[r²SCAN + a Boltzmann size-effect model] Rh₂YSi₂ [I4/mmm], (001)-oriented single crystal, current in the (001) plane at 90° to [100], completely diffuse boundary scattering at the surfaces (remark: not checked against measurements; its bulk resistivity comes from a calculation that missed its lab check): electrical resistivity at T = 295 K for a square cross-section interconnect line with 5 nm width = 70.5 μΩ·cm, electrical resistivity at T = 295 K for a square cross-section interconnect line with 10 nm width = 48.4 μΩ·cm, electrical resistivity at T = 295 K for a square cross-section interconnect line with 20 nm width = 36.7 μΩ·cm
[r²SCAN + a Boltzmann size-effect model] Ni₂ScSi₂ [I4/mmm], (111)-oriented single crystal, current in the (111) plane at 90° to [1-10], completely diffuse boundary scattering at the surfaces (remark: not checked against measurements; its bulk resistivity comes from a calculation that missed its lab check): electrical resistivity at T = 295 K for a square cross-section interconnect line with 5 nm width = 23.2 μΩ·cm, electrical resistivity at T = 295 K for a square cross-section interconnect line with 10 nm width = 17.3 μΩ·cm, electrical resistivity at T = 295 K for a square cross-section interconnect line with 20 nm width = 14.3 μΩ·cm
[r²SCAN + a Boltzmann size-effect model] Cu₂Sb [P4/nmm], single-crystalline, (110) top surface, I ∥ [1-10], specularity parameter p = 0 at all surfaces (remark: not checked against measurements; its bulk resistivity comes from a calculation that missed its lab check): electrical resistivity at T = 295 K for a square cross-section interconnect line with 5 nm width = 27.9 μΩ·cm, electrical resistivity at T = 295 K for a square cross-section interconnect line with 10 nm width = 18.1 μΩ·cm, electrical resistivity at T = 295 K for a square cross-section interconnect line with 20 nm width = 13.2 μΩ·cm
[r²SCAN + a Boltzmann size-effect model] Ni₃Mg₂P [R-3m], single-crystalline, (11-20) top surface, I ∥ [1-10-1], specularity parameter p = 0 at all surfaces (remark: not checked against measurements; its bulk resistivity comes from a calculation that missed its lab check): electrical resistivity at T = 295 K for a square cross-section interconnect line with 5 nm width = 31.4 μΩ·cm, electrical resistivity at T = 295 K for a square cross-section interconnect line with 10 nm width = 23.6 μΩ·cm, electrical resistivity at T = 295 K for a square cross-section interconnect line with 20 nm width = 19.5 μΩ·cm